DFT results

rock-salt scandium monoselenide in Fm3̄m, aluminum dopant on a scandium site (AlSc), 1/16 substitution by PET-OMat-S (machine-learned potential) => energy of substitution 2.4 eV
Sc₂Ti₂Ni₇Pd₅ in I4̄2m by PBEsol => DOS near EF (about ±0.4 eV) 0.752 states/eV per atom, alloy formation enthalpy from the P4/mmm parent compounds ScTiPd₆ and ScTiNi₆ 40.24 meV atom⁻¹
KSmF₄ in Pnma, (001) surface plane, 15.3 Å thick film by PBEsol => calculated bandgap energy 0.0 eV
CoFePdNi in P2/m by PBEsol => atomic volume 12 Å³/atom
In2Ga3AlSb6 in P-4m2 by r²SCAN => unit cell dimension a 4.440 Å, c-axis lattice parameter 18.87 Å
Y₅CuTe₄ in I4/m, (110) surface plane, 20.1 Å thick film by PBEsol => surface formation energy 0.6 J/m²
HfZr₃N₂ in Cmmm, niobium dopant on a hafnium site (NbHf), 1/4 substitution by r²SCAN => DOS near EF (about ±0.4 eV) 0.432 states/eV per atom
Ta₂Nb₅ in R3̄m, (0001) surface plane, 19.9 Å thick film by LDA => DOS near EF (about ±0.2 eV) 1.315 states/eV per atom